First-principles data

Compound	Symmetry	Case	Theory	Work function [eV]
HfTa3C2As2(11-20) surface	No. 156	5.0-Å-thick slab	rev-vdW-DF2	4.45